{"formula": "α-cristobalite SiO2(101) surface with 4.9 single silanol groups per nm²", "case": "band of the torsion of OH bonded to Si (one mode per cell) at the reacting site after the step O-H* + HfCl4 → O-HfCl3* + HCl, 1.6 nm² supercell", "xc": "PBEsol", "remark": "such values missed their lab check in r2SCAN+rVV10; the product may have lower forms", "harmonic frequency ω [1/cm]": 529}